Computed values

HfY8N8F2 [R-3m], face: (0 1 14)
functional: r2SCAN+rVV10
share of the equilibrium shape on {0 1 14}: 31 %